DFT results

Within DFT (PBE), a sulfur atom occupying a nitrogen lattice site (SN) in cubic C<sub>3</sub>NTi<sub>4</sub> in Pm-3m, cubic (sublattice concentration 1/4) (remark: doubtful: it includes the strain energy of another functional's geometry) is found to have a substitution energy of 2.04 eV.

Within PET-OMAD-S (machine-learned potential), a lithium atom occupying a mercury lattice site (LiHg) in zinc-blende mercury sulfide (sublattice concentration 1/16) is found to have a substitution energy of -1.26 eV.

Within MACE-MPA-0 (machine-learned potential), an arsenic atom occupying a tin lattice site (AsSn) in triclinic Ge<sub>4</sub>SiSn in P1, triclinic (sublattice concentration 1/6) is found to have a substitution energy of 0.02 eV.

Se substituting for S (site 2 of 5) in MgCd2Zn2S5 in R3m (1 in 20) was studied in r2SCAN+D3(BJ) (remark: doubtful: it includes the strain energy of another functional's geometry), where its substitution energy equals 0.58 eV.

Within rev-vdW-DF2, an indium atom occupying a tin lattice site (InSn) in monoclinic Se<sub>4</sub>SnTa in P2/m, monoclinic (sublattice concentration 1/4) is found to have a substitution energy of -0.18 eV.

H substituting for O in OsO2 in P42/mnm (1 in 16) was studied in DFT (PBEsol), where its substitution energy equals 3.19 eV.

Within DFT-LDA, tin at a substitutional site (SnGe) in germanium (sublattice concentration 1/32) is found to have a substitution energy of 0.25 eV.

Within PBEsol+D3(BJ), a germanium atom occupying an aluminum lattice site (GeAl) in rhombohedral ordered In<sub>0.5</sub>GaAl<sub>0.5</sub>O<sub>3</sub> in R3, rhombohedral (sublattice concentration 1/4) (remark: doubtful: it includes the strain energy of another functional's geometry) is found to have a substitution energy of 4.59 eV.

Within RPBE, a barium atom occupying a strontium lattice site (BaSr) in rhombohedral Pb<sub>3</sub>S<sub>2</sub>Se<sub>2</sub>Sr in R-3m, rhombohedral (sublattice concentration 1/4) (remark: doubtful: it includes the strain energy of another functional's geometry) is found to have a substitution energy of 0.13 eV.

Within PBE+D3(BJ), Co substituting for Ni in O1-NiO2 in P-3m1 (under -0.5% of biaxial strain in the (0001) plane, 1 in 9) is found to have a substitution energy of -0.48 eV.

A tin atom occupying a germanium lattice site (SnGe) in tetragonal GeSiW in P4/mmm, tetragonal (sublattice concentration 1/8) was studied in DFT (PBEsol), where its substitution energy equals 1.18 eV.

An aluminum atom occupying a germanium lattice site (AlGe) (site 2 of 5) in tetragonal ordered Ge<sub>0.9</sub>Si<sub>0.1</sub> in I-4m2, tetragonal (sublattice concentration 1/27) was studied in optB88-vdW (remark: doubtful: it includes the strain energy of another functional's geometry), where its substitution energy equals 0.03 eV.